Simulation summary

compound	symmetry	theory	V/N [Å³/atom]
Pt₅NiCu₄	P4/mmm, No. 123	DFT-PBEsol	13.2